First-principles data

SrAg2Hg (space group Cmcm) by GGA-PBE -> average DOS within approximately ±0.2 eV of the Fermi level 0.407 states/eV per atom, shear modulus (VRH average) 13.74 GPa, VRH Young's modulus 37.35 GPa
Ga2AlNP2 (space group Imm2), (100) surface, 7.2 Å film by PW91 (remark: doubtful: it includes the strain energy of another functional's geometry) -> surface energy σ 0.83 J m⁻²
La2ScAlO6 (space group Cm) by GGA-PBEsol -> polycrystalline longitudinal sound velocity 6.192 km s⁻¹, transverse acoustic velocity vT in polycrystalline form 3.169 km s⁻¹, Debye temperature from elastic constants 428.0 K
In2AlSb3 (space group P3m1), (11-20) surface, 9.1 Å film by DFT-LDA -> ionization potential 4.76 eV
GaVC2 (space group R3m) by GGA-PBEsol -> C13 110.9 GPa, C33 278.5 GPa, C44 41.69 GPa, νH 0.351, polycrystalline longitudinal sound velocity 7.138 km s⁻¹, transverse acoustic velocity vT in polycrystalline form 3.417 km s⁻¹
ordered Mg0.5Zn0.5Te(11-20) slab (space group P3m1), 6.6 Å thick by GGA-PBEsol -> surface energy σ 0.32 J m⁻²
Mo4S5SeTe2 (space group Cm), sheet, 2 layers by DFT-LDA (remark: doubtful) -> E_vac − E_CBM 3.79 eV
ordered CdSe0.5S0.5 (space group P-4m2) by Stillinger-Weber (force field) -> shear modulus (VRH average) 35.94 GPa, VRH Young's modulus 89.15 GPa, formation energy referenced to the F-43m phases of CdSe and CdS 5.056 meV atom⁻¹, νH 0.240, polycrystalline longitudinal sound velocity 4.447 km s⁻¹, transverse acoustic velocity vT in polycrystalline form 2.600 km s⁻¹
Zr2Se3S (space group Cm), sheet, 1 layer by PBE0@PBE -> theoretical Eg 1.96 eV
InGaAlBSb4 (space group Cm) by r2SCAN meta-GGA -> average DOS within approximately ±0.4 eV of the Fermi level 0.076 states/eV per atom, maximum phonon frequency at Γ (simulation cell) 482.9 cm^-1, formation energy referenced to the Cm phases of InGaAl2Sb4 and InGaB2Sb4 40.82 meV atom⁻¹
TiTaSi2 (space group R-3m) by GGA-PBE -> average DOS within approximately ±0.4 eV of the Fermi level 0.567 states/eV per atom
MgZnCd3O5 (space group Cm) by PBE+D3 (remark: doubtful: the gap is so narrow that the bands may be inverted) -> electron band mass 0.08 m₀